Formula	Symmetry	Case	Method	Onset of strong absorption (10 per μm) [eV]	Reflectance at 589 nm [%]	Refractive index at 589 nm	Extinction coefficient at 589 nm	Refractive index at 193 nm	Extinction coefficient at 193 nm
potassium bismuth sulfide	P-3m1, no. 164	-	M11-L	2.790	24.90	2.992	0.000	1.037	1.675
Rb2NaScCl6	Fm-3m, no. 225	lattice fixed to that of Rb2NaAlCl6	r²SCAN	4.808	8.173	1.801	0.000	2.125	0.256
NaInF2Cl2	P4/mmm, no. 123	-	mBJ	7.059	3.080	1.426	0.000	1.650	0.046
KNaRb2Se2	P4mm, no. 99	-	TASK	4.990	6.779	1.704	0.000	2.079	0.708
LiSrP	P63/mmc, no. 194	lattice fixed to that of LiSrAs	HSE	2.996	25.10	3.008	0.005	1.749	1.675
Rb2NaInCl6	Fm-3m, no. 225	-	GW (G0W0 from HSE06)	7.398	5.208	1.591	0.000	1.777	0.000
LiCa2NS	P4/mmm	-	r²SCAN	3.062	18.67	2.519	0.074	1.933	1.334
RbInF2Cl2	P4/mmm, no. 123	-	r²SCAN	5.567	5.638	1.623	0.000	1.833	0.329